Computed values

non-crystalline InGaZnO<sub>4</sub>, O atom (bonded to 2 In and 1 Zn; 3.31 Å from the defect) at an O vacancy (charge 0; the missing O was bonded to 2 In and 1 Ga; nearest metals In at 1.4 Å, Ga at 1.7 Å, In at 2.2 Å, Ga at 3.7 Å and Ga at 3.7 Å); LAK on r2SCAN geometries (remark: such values missed their lab check; a learned potential made the glass); ¹⁷O NMR quadrupolar coupling parameter C_Q: 4.55 MHz